First-principles data

Calculations on perovskite strontium cerium oxide with DFT-PBEsol yield a G-modulus of 53 GPa and an E of 139 GPa. Calculations on PZT 25/75 (I4mm, #107) with DFT-HSE06 yield a net spin moment of 0.00 μB per atom. Calculations on CsMn(CN)3 (Fm-3m, #225) with DFT-r2SCAN yield a transparency bandwidth above the lowest plasmon energy of 2.59 eV, a chroma √(a*² + b*²) of 12, a lightness in CIE L*a*b* colour space of 32.5, a redness (a*) of -3, a colour coordinate b* of -11 and a lowest principal plasma energy of 1.58 eV. With DFT-r2SCAN, we obtain for UNiZn (P-62m, #189) a chroma √(a*² + b*²) of 3, a lightness in CIE L*a*b* colour space of 80.3, a redness (a*) of 0.00, a colour coordinate b* of 3, a lowest principal plasma energy of 1.71 eV and an ω_p,mid/ω_p,max (principal values) of 0.92. With DFT-r2SCAN, we obtain for La4Cu3Bi8 (P-42m, #111) an ω_p,mid/ω_p,max (principal values) of 1, a flat-surface absorptance averaged over the solar spectrum of 45 %, a visible light transmission (VLT) at 200 nm film thickness of 0.00 %, a Q_LSP (−ε′/ε″) at 555 nm of 0.00, a R at 555 nm of 45 % and a ΔR between polarizations at 555 nm of 4 points. Calculations on a (001)-oriented Ho3Rh3Ga8 surface (Immm, #71) with DFT-r2SCAN yield a work function of 4.05 eV. Calculations on Sr3ZnGa (Cmcm, #63) with r²SCAN+rVV10, for the best-conducting or the mean polarisation (remark: above a zero of ε1 at 4.23 eV that is too damped to count) yield a lowest plasmon excitation energy (polarization-averaged or polarized along the best-conducting direction) of 9.33 eV. With DFT-r2SCAN, we obtain for LaNbSi3 (P63/mmc) a mean interband contribution to Im ε between 800 and 2500 nm of 20.0, a volume-normalized absorption cross-section of a small spherical particle in water, averaged over λ = 700–1350 nm of 4.7 μm² per μm³ and a volume-normalized absorption cross-section of a small spherical particle in water, averaged over λ = 400–700 nm of 9.5 μm² per μm³. With DFT-r2SCAN, we obtain for Mg2Cu3Ge (P63/mmc) a Fermi velocity (RMS average) of 8.53 10⁵ m/s, an unscreened plasma frequency along a of 4.45 eV, a ħω_p,b of 4.45 eV and a c-axis plasma frequency of 6.50 eV. With r²SCAN, for the best-conducting or the mean polarisation, we obtain for Y2ScTe4 (C2/m) an interband onset energy (interband ε₂ = 1, best-conducting or average polarisation) of 0.34 eV. With DFT-PBEsol, we obtain for a (211)-oriented UMn surface (Fd-3m, #227) a surface energy σ of 2.33 J m-2. With a thermal average over PBEsol's bands (fitted to HSE06's, with spin-orbit coupling), we obtain for Mg2HgTe3 (Cc, #9) an electron conductivity mass m*_c from the HSE06 band structure of 0.171 mₑ. Calculations on Cd5Te4Se (P3m1) with DD-r²SCANH with spin-orbit coupling yield a smallest vertical gap relative to the band gap E_g, both from DD-r2SCANH of 0.00 eV. Calculations on TlBS2 (R-3m, #166) with DFT-HSE06 yield a computed electronic band gap of 2.48 eV. With DFT-r2SCAN, we obtain for Cr5Se6S2 (P-3m1, #164) a density of 5.13 g/cm³, an energy above the convex hull of competing phases of 41 meV per atom, an atomization energy per atom of 3.78 eV per atom and a D(E_F) of 0.28 per eV per atom. Calculations on Cd2ZnTe3 (Cc) with r²SCAN with the gap of HSE06, with independent particles yield a largest principal refractive index at 1550 nm of 2.74. With DFT-r2SCAN, we obtain for La2Rh2Sn (C2/c, #15) a density of 8.51 g/cm³, an energy above the convex hull of competing phases of 6 meV per atom, an atomization energy per atom of 5.27 eV per atom and a D(E_F) of 0.68 per eV per atom. Calculations on LiRhBi2 (P-3m1, #164) with DFT-r2SCAN yield an enthalpy of formation of -0.32 eV per atom. Calculations on In2SeS2 (I41md, #109) with r²SCAN+rVV10 yield a lowest optical phonon frequency ω_opt(Γ) of 31 1/cm, a maximum zone-center phonon frequency with LO-TO splitting of 354 1/cm and an average frequency of the IR-active modes of 92 1/cm. With r²SCAN+rVV10, with independent particles, we obtain for Ca4Pd5P5 (Cmcm) an imaginary part of the film's refractive index at 365 nm of 1.75 and a film refractive index at 365 nm of 2.24. Calculations on Hf2TaVN2 (P4mm, #99) with DFT-r2SCAN yield a density of 12.93 g/cm³, an energy above the convex hull of competing phases of 15 meV per atom, an atomization energy per atom of 7.13 eV per atom and a D(E_F) of 0.40 per eV per atom. With G₀W₀@PBEsol, we obtain for CoMnTe (F-43m) an inelastic lifetime τ of 2 eV electrons from PBEsol-based G0W0 of 4.3 fs, an electron inelastic mean free path at 2 eV (G0W0 on top of PBEsol) of 1.3 nm, an electron inelastic mean free path at 5 eV (G0W0 on top of PBEsol) of 0.8 nm, a G0W0/PBEsol hot-hole lifetime at 2 eV of 2.9 fs, an inelastic mean free path λ_h for holes at 2 eV from one-shot GW with a PBEsol starting point of 0.6 nm and an IMFP of majority-spin electrons relative to minority-spin electrons at 2 eV (single-shot GW, PBEsol orbitals) of 7.3. Calculations on Mg2SeS (Pna21, #33) with DFT-HSE06 yield an average volume per atom of 24.5 A^3/atom. With DFT-r2SCAN, we obtain for Hf4AlC2 (Cmcm, #63) a ρ_ph(300 K) along the best-conducting direction (r2SCAN) of 20.32 micro-ohm cm.